According to r2SCAN, Cd2Mg4S5Se (#156) has a hole mass (harmonic mean over directions) of 0.507 m_e.
According to r2SCAN+SOC, K2PdF6 (#225) (remark: doubtful) has a hole mass (harmonic mean over directions) of 6.672 m_e.